Simulation summary

Calculations on Mo₂O₉Zn₃ (space group #11) with DFT-PBEsol yield a mean surface energy of the equilibrium shape of 0.41 J/m², a share of the equilibrium shape on its main form of face of 31 %, a flatness of the equilibrium shape of 1.208, an elongation of the equilibrium shape of 1.05, a sphericity of the equilibrium shape of 0.85 and a formation energy of a 5 nm particle of -1.726 eV per atom. With DFT-r2SCAN, we obtain for Ti3GeN2 (space group P63/mmc) a mean surface energy of the equilibrium shape of 1.83 J/m², a share of the equilibrium shape on its main form of face of 37 %, a flatness of the equilibrium shape of 1, an elongation of the equilibrium shape of 1.47, a sphericity of the equilibrium shape of 0.93 and a formation energy of a 5 nm particle of -1.335 eV per atom. Calculations on Cu₂S₄SnTl₂ (space group #72) with DFT-PBEsol yield a mean surface energy of the equilibrium shape of 0.224 J/m², a share of the equilibrium shape on its main form of face of 26 %, a flatness of the equilibrium shape of 1.33, an elongation of the equilibrium shape of 1.09, a sphericity of the equilibrium shape of 0.92 and a formation energy of a 5 nm particle of -0.273 eV per atom. With DFT-r2SCAN, we obtain for CdInZr₂ (space group #123) a mean surface energy of the equilibrium shape of 1.50 J/m², a share of the equilibrium shape on its main form of face of 46.7 %, a flatness of the equilibrium shape of 1, an elongation of the equilibrium shape of 1.1, a sphericity of the equilibrium shape of 0.95 and a formation energy of a 5 nm particle of -0.046 eV per atom. Calculations on MoP4 (space group C2/c) with DFT-PBEsol yield a mean surface energy of the equilibrium shape of 1.23 J/m², a share of the equilibrium shape on its main form of face of 37 %, a flatness of the equilibrium shape of 1.005, an elongation of the equilibrium shape of 1.15, a sphericity of the equilibrium shape of 0.91 and a formation energy of a 5 nm particle of -0.258 eV per atom. With DFT-r2SCAN, we obtain for CdTi3N2 (space group P63/mmc) (face: (0 0 1)) a mean surface energy of the equilibrium shape of 1.77 J/m², a share of the equilibrium shape on its main form of face of 43 %, a flatness of the equilibrium shape of 1, an elongation of the equilibrium shape of 1.01, a sphericity of the equilibrium shape of 0.90 and a formation energy of a 5 nm particle of -1.198 eV per atom. With DFT-r2SCAN, we obtain for O₁₀U₂Y₃ (space group #12) a mean surface energy of the equilibrium shape of 0.857 J/m², a share of the equilibrium shape on its main form of face of 58 %, a flatness of the equilibrium shape of 1.08, an elongation of the equilibrium shape of 1.14, a sphericity of the equilibrium shape of 0.84 and a formation energy of a 5 nm particle of -3.662 eV per atom. Calculations on Ti3GaC2 (space group P63/mmc) with DFT-PBEsol yield a mean surface energy of the equilibrium shape of 2.35 J/m², a share of the equilibrium shape on its main form of face of 40 %, a flatness of the equilibrium shape of 1, an elongation of the equilibrium shape of 1.05, a sphericity of the equilibrium shape of 0.91 and a formation energy of a 5 nm particle of -0.644 eV per atom. With DFT-r2SCAN, we obtain for Ba₃O₉Ru₂ (space group #166) a mean surface energy of the equilibrium shape of 0.46 J/m², a share of the equilibrium shape on its main form of face of 72 %, a flatness of the equilibrium shape of 1.375, an elongation of the equilibrium shape of 1, a sphericity of the equilibrium shape of 0.87 and a formation energy of a 5 nm particle of -1.966 eV per atom. Calculations on AlC₂Zr₃ MAX phase (space group #194) with DFT-r2SCAN yield a mean surface energy of the equilibrium shape of 2.02 J/m², a share of the equilibrium shape on its main form of face of 49 %, a flatness of the equilibrium shape of 1, an elongation of the equilibrium shape of 1.07, a sphericity of the equilibrium shape of 0.93 and a formation energy of a 5 nm particle of -0.593 eV per atom. With r²SCAN+rVV10, we obtain for Sr3Al2O6 (space group R-3c) (remark: with most of the surface rearranged) a mean surface energy of the equilibrium shape of 1.37 J/m², a share of the equilibrium shape on its main form of face of 27 %, a flatness of the equilibrium shape of 1.001, an elongation of the equilibrium shape of 1, a sphericity of the equilibrium shape of 0.95 and a formation energy of a 5 nm particle of -3.075 eV per atom. Calculations on Co₈Pt (space group #139) (face: (0 0 1)) with DFT-r2SCAN yield a mean surface energy of the equilibrium shape of 2.27 J/m², a share of the equilibrium shape on its main form of face of 47 %, a flatness of the equilibrium shape of 1, an elongation of the equilibrium shape of 1.021, a sphericity of the equilibrium shape of 0.95 and a formation energy of a 5 nm particle of 0.188 eV per atom.